r²SCAN+rVV10 predicts that CuHfSnO5 (space group No. 36) has a calculated smallest valence-to-conduction band separation at the same k-point of 1.62 eV.

PBEsol+DMFT at 600 K with a fixed double counting, paramagnetic predicts that L21 Pd2TiSn (double counting: fixed, bands: pbesol, kelvin: 600) has an Eg (DMFT, paramagnetic) of 0.0 eV, an effective mass enhancement from dynamical mean-field theory of 1.23, a DMFT electronic specific heat coefficient per formula unit of 6.2 mJ/(mol K²), a DMFT long-time local moment along one axis in the paramagnetic state, maximum over sites of 0.24 Bohr magnetons and a largest DMFT instantaneous local moment m_inst along the spin quantisation axis of 1.64 Bohr magnetons.

r²SCAN+U predicts that RbMnO2 (space group No. 122) has a maximum local magnetic moment of 3.37 Bohr magnetons, a magnetization of 0.69 T, a magnitude of the spin polarization at the Fermi level of 100 % and an energy by which FM order is favored over the best competing order of 14 meV per magnetic atom.

r²SCAN+U predicts that MgScGaO4 (space group No. 91) has an enthalpy of formation of -3.03 eV atom⁻¹.